OH-terminated amorphous SiO2 (4.1 OH nm⁻²), reaction O-H* + O-Si(OH)3* → (O)2Si(OH)2* + H2O (condensation; following O-H* + SiCl4 → O-SiCl3* + HCl and then O-SiCl3* + H2O → O-SiCl2(OH)* + HCl and then O-SiCl2(OH)* + H2O → O-SiCl(OH)2* + HCl and then O-SiCl(OH)2* + H2O → O-Si(OH)3* + HCl; the grafted Si is bonded to one O of the surface), computational cell spanning 1.45 nm^2 / transition-state theory on rev-vdW-DF2//r2SCAN+rVV10 (remark: not checked against measurements; one patch of a glass that a learned potential made) / common logarithm of the barrier-crossing rate coefficient in s⁻¹ at 100 °C -1.8 / common logarithm of the barrier-crossing rate coefficient in s⁻¹ at 200 °C 1.1 / common logarithm of the barrier-crossing rate coefficient in s⁻¹ at 300 °C 2.9 / common logarithm of the barrier-crossing rate coefficient in s⁻¹ at 400 °C 4.2